First-principles data

SnSi<sub>2</sub>O<sub>6</sub> (space group C222, #21)
functional: DFT-LDA
remark: doubtful: it includes the strain energy of another functional's geometry
energy relative to the composition-weighted average of SiO<sub>2</sub> and SnO<sub>2</sub> in their P6222 forms: 0.411 meV atom⁻¹